Computed values

Pb3CdTe3S [Pmmm] / r2SCAN / volume 31.3 Å³/atom
monoclinic cesium thallium indium oxide Cs3Tl2InO6 [C2/m, #12] / MACE-MPA-0 (machine-learned potential) / volume 18.6 Å³/atom
orthorhombic Sr-Pd-Au compound SrPdAu4 [Amm2, #38] / r2SCAN / volume 20.7 Å³/atom
tetragonal Ti8Si5C [I-4, #82] / PBEsol / volume 14.4 Å³/atom
tetragonal cesium rubidium potassium sulfide CsRbK2S2 [P4mm, #99] / PBEsol / volume 33.6 Å³/atom
RuGa2 [Fddd], +2% biaxial strain in the (100) plane / PBEsol / volume 14.2 Å³/atom
Ti7Au [P4/mmm] / GFN1-xTB (tight binding) / volume 17.1 Å³/atom
trigonal potassium silver titanium fluoride KAgTiF6 [P312, #149] / r2SCAN / volume 17.2 Å³/atom
orthorhombic La2Au4Zn2GaSn [C222, #21] / r2SCAN / volume 21.8 Å³/atom
orthorhombic scandium indium oxide ScIn3O6 [Pmn21, #31] / vdW-DF2 / volume 12.9 Å³/atom
KSeO2Br [P21/m] / LDA / volume 21.7 Å³/atom
SnGe [R-3m], +1% biaxial strain in the (0001) plane / GAM / volume 32.9 Å³/atom